With RPBE, we obtain for Rh_Al–V_Al defect complex in RhAl (space group Pm-3m, cubic) (remark: not checked against measurements) a pair binding energy for Al vacancy and Rh on Al's site (isolated defects minus complex) of -0.18 eV.
With r2SCAN molecular dynamics, we obtain for one impact of a neutral 15 eV Ar atom on Si(100)-(2×1), with one Br on each dimer atom (incident along the normal, on a line that passes 0.93 Å from Br 2.1 Å above the top and 0.70 Å from Si at the top, slab at 0 K, depths below the host's highest atom, negative above it) (remark: one trajectory, not a mean) a substrate kinetic energy Ek at 51 fs of 7.63 eV, a substrate kinetic energy Ek at 63.3 fs of 7.51 eV, a substrate kinetic energy Ek at 76 fs of 6.77 eV, a substrate kinetic energy Ek at 90.4 fs of 6.61 eV, a substrate kinetic energy Ek at 123.4 fs of 6.01 eV and a substrate kinetic energy Ek at 138.4 fs of 4.76 eV.
Calculations on the reaction C-H* + RuO4 → C-(RuO4·H)* at a full inhibitor layer of butyltrihydroxysilane (bound by Si(nBu)(OH)3 → SiC4H11O3* + H*; 2.8 per nm²) on methylated amorphous SiO2 with 2.8 Si-CH3/nm² and 1.4 OH/nm² (model of SiOCH) (in-plane cell area 1.45 nm², pressure of the gas 10 Pa) with transition-state theory on r2SCAN+rVV10 (remark: not checked against measurements; an unconfirmed saddle; one patch of a glass that a learned potential made; the slab may have a lower form; with estimated vibrations) yield a log10 A (s⁻¹), reaction from the adsorbed state, 250 °C of 11.4 and a log10[k(250 °C)/s⁻¹] for the adsorbed precursor state reacting of -2.4.
With PBE0-D3(BJ)//ωB97X-D3(BJ), we obtain for the gas-phase dissociation GaCl2(NEtMe) → GaCl2 + NEtMe (remark: not checked against measurements) a bond dissociation energy (BDE) at 0 K of 2.98 eV.
With PBE0-D3(BJ)//ωB97X-D3(BJ), we obtain for the gas-phase dissociation Zr(NH2)3(NMe2) → Zr(NH2)3 + NMe2 (remark: not checked against measurements) a bond dissociation energy (BDE) at 0 K of 3.58 eV.
With ωB97X-D3(BJ), we obtain for gaseous GeCp2 (name: bis(cyclopentadienyl)germanium) a net Hirshfeld charge on the Ge atom of 0.31 e and a Hirshfeld (stockholder) charge per cyclopentadienyl fragment of -0.15 e.
With ωB97M-V//ωB97X-D3(BJ), we obtain for the gas-phase dissociation In(hfac) → In + hfac (hfac: hexafluoroacetylacetonato) (remark: not checked against measurements) a bond dissociation energy (BDE) at 0 K of 4.23 eV.
With PBEsol ΔSCF on r2SCAN+rVV10 geometries, we obtain for a C atom (in C8H10O2Ru; bonded to 2 H, C and Ru; one of 2 alike) of the adsorbed product of the step Ru(dmbd)(CO)3 → Ru(dmbd)(CO)2* + CO (dmbd = 2,3-dimethylbutadiene) on β-Si3N4 (0001) facet functionalized with NH2 at 6.0/nm² and NH at 6.0/nm² (adsorbate coverage of 0.67 per nm²) (remark: not checked against measurements; the product may have lower forms) a core-level C 1s binding-energy shift (relative to C bonded to 2 H, C and Ru in gaseous Ru(dmbd)(CO)3) of -2.09 eV.
Calculations on the gas-phase dissociative electron attachment e⁻ + In(EtCp)Me → In(EtCp) + CH3⁻ with r2SCAN-D4//ωB97X-D3(BJ) (remark: not checked against measurements) yield a thermodynamic energy threshold E_thr at 0 K of 0.36 eV.
With PBE0-D3(BJ), we obtain for the gas-phase reaction CH3CH(OH)CH2NCH2 → CH3CHCHNCH2 + H2O a transition-state imaginary frequency, given as a positive number of 1832 cm⁻¹, a r(C···H) of the scissile bond in the transition structure of 1.471 angstrom, a r(C···O) of the scissile bond in the transition structure of 1.772 angstrom and a r(O···H) of the newly forming bond in the transition structure of 1.206 angstrom.
With optB88-vdW//rev-vdW-DF2, we obtain for AlH(CH3)2 on the Al-terminated (100) surface of RuAl (remark: the same calculation in rev-vdW-DF2 missed its lab check on binding energies) a Gibbs adsorption energy within the harmonic approximation at 200 °C and 10 Pa of -0.53 eV, a Gibbs adsorption energy within the harmonic approximation at 300 °C and 10 Pa of -0.24 eV and a Gibbs adsorption energy within the harmonic approximation at 400 °C and 10 Pa of 0.05 eV.
Calculations on Si–H bond cleavage in the silicon cluster model SiH(SiH3)2-H by OH⁻ in aqueous solution (6 additional explicit water molecules, 1 M etchant, associative mechanism) with ωB97M-V/SMD//B3LYP-D4 (remark: this method missed its lab check) yield an effective activation Gibbs energy at 25 °C (maximum rise above the lowest preceding minimum, reactants included) of 69.2 kJ/mol, a log10 k (Eyring, per bond, k in s⁻¹, 25 °C, 1 M etchant) of 0.7 and a base-10 logarithm of the second-order rate constant per bond in L/(mol·s) from the Eyring equation at 25 °C and infinite dilution of 0.7.
Calculations on an O atom (bonded to 4 In at 2.09 to 2.26 Å) in amorphous InGaZnO_x (In/Ga/Zn molar ratio 4/1/1) (quenched sample no. 3, free of defects) with r²SCAN (remark: such values missed their lab check; a learned potential made the glass) yield a nuclear quadrupole coupling constant C_Q of ¹⁷O of 2.34 MHz and a quadrupolar asymmetry of 0.87.
With LAK on r2SCAN geometries, we obtain for an O atom (bonded to 1 In, 2 Ga and 1 Zn; 2.81 Å from the defect) at an O vacancy (charge 0; the missing O was bonded to 1 In, 1 Ga and 2 Zn; nearest metals In at 1.5 Å, Ga at 1.8 Å, Zn at 2.2 Å, Zn at 2.7 Å and Ga at 3.5 Å) in melt-quenched amorphous InGaZnO4 (quench rate 3 K/ps) (remark: such values missed their lab check; a learned potential made the glass; includes a lasting rearrangement of the glass) a nuclear quadrupole coupling constant C_Q of ¹⁷O of -2.87 MHz.
Calculations on CH3N(CH)CH3 on the Al-terminated (110) surface of Al3Ti with rev-vdW-DF2 yield a sum of net atomic Bader charges over the adsorbate of -1.46 e, an adsorbate-induced work function change, one adsorbate per 1.4 nm² of -0.51 eV and a largest harmonic frequency of the adsorbed species of 3014 cm⁻¹.
Calculations on a single tin solute atom on a substitutional site 4.6 Å below the (100) surface of molybdenum with BEEF-vdW on rescaled rev-vdW-DF2 geometries (remark: the same calculation in rev-vdW-DF2 missed its lab check on pure metals) yield a ΔE_sub for host + α-Sn(s) → Sn-substituted host + Mo(s) of 1.08 eV.
Calculations on the gas-phase reaction ZrF4(PMe3) → ZrF4 + PMe3 with a collision-limit estimate on PBE0-D3(BJ) (remark: not checked against measurements) yield a maximum possible log10 k∞ at 200 °C, k∞ in s⁻¹ of 8.3, a maximum possible log10 k∞ at 300 °C, k∞ in s⁻¹ of 10.0 and a maximum possible log10 k∞ at 400 °C, k∞ in s⁻¹ of 11.1.
Calculations on [Al(H3SiO4)(H2O)5]²⁺ in aqueous solution (octahedral, singlet, ligand bound by 1 O, protonated at O ×3; ligand, in any protonation state: silicate) with ωB97M-V/SMD//B3LYP-D4 with 12 explicit outer waters yield a sum of IAO charges on the outer-shell water molecules of 0.77 e.
With ωB97M-V//r2SCAN+rVV10, we obtain for the reaction Ti(acac)2* + F* + Hacac(g) → Ti(acac)3* + HF(g) at a top Ti atom (originally bonded to 4 O and 2 F) on fluorinated anatase TiO2(101) carrying 10.3 F/nm² (cell area 1.16 nm²) (remark: not checked against measurements; a state may be metastable; crowded by its periodic images) a reaction energy of the ligand's uptake of 0.64 eV.
With ωB97M-V/SMD//B3LYP-D4, we obtain for the Si–Si bond-breaking reaction of Si(SiH3)F2-SiH3, a cluster model for silicon, with HF plus HCl in water (microsolvated by 3 additional H2O, c(preassociated etchant) = 1 mol/L, associative path) (remark: this method missed its lab check) an effective activation Gibbs energy at 25 °C (maximum rise above the lowest preceding minimum, reactants included) of 104.9 kJ/mol and a log10 of the Eyring rate constant per bond (s⁻¹) at 25 °C and 1 M preassociated etchant of -5.6.
Calculations on outward oxygen transport at the (111)-oriented copper surface (2.0 × 10¹⁴ O atoms/cm², migration from the most favorable site 2.15–4.3 Å deep to the most favorable one no deeper than 2.15 Å) with BEEF-vdW on rescaled rev-vdW-DF2 geometries yield an overall energy barrier without zero-point correction of 0.76 eV.
Calculations on the gas-phase reaction TaEt5 + NH3 → TaEt4(NH2) + C2H6 with CCSD(T)//PBE0-D3(BJ) (remark: not checked against measurements; the barrier from the reactants' complex may be much higher) yield an enthalpy of activation, ΔH‡, at T = 298 K for a single step, with separated reactants as the zero of enthalpy of 39.3 kJ/mol.
With r2SCAN ΔSCF, we obtain for an In atom (with a share of the trapped electrons; neighbours O at 2.15, 2.17, 2.28 and 2.40 Å; nearest metal In at 2.83 Å; 1.9 Å from the defect) at an O vacancy (charge 0; the missing O was bonded to 3 In; nearest metals In at 1.8 Å, In at 1.9 Å, In at 2.7 Å, Zn at 3.0 Å and Zn at 3.3 Å) in amorphous In-Zn oxide (In:Zn = 1:1) (remark: not checked against measurements; a learned potential made the glass) an indium 3d core-level binding energy minus its mean value in the film without defects of 0.20 eV.
Calculations on Mg3Pd (space group P63cm) (r2SCAN structure) with GGA-PBEsol yield a ρ₀λ product along a (constant mean free path approximation) of 12.6 ×10⁻¹⁶ Ω m², a c-axis ρ₀λ figure of merit in the constant-mean-free-path approximation of 11.3 ×10⁻¹⁶ Ω m² and a ρ×λ figure of merit (constant mean free path, from the isotropic average of the conductivity tensor) of 12.2 ×10⁻¹⁶ Ω m².